Simulation summary

[r2SCAN with HSE06 band edges] zircon-type holmium arsenate, F incorporated on the O sublattice: emission FWHM at 300 K for hole capture in charge state -1 = 0.74 eV
[r2SCAN with HSE06 band edges] rutile TiO2 [P42/mnm], Pd on Ti's site (remark: further charges may be stable): emission FWHM at 300 K for hole capture in charge state -1 = 0.61 eV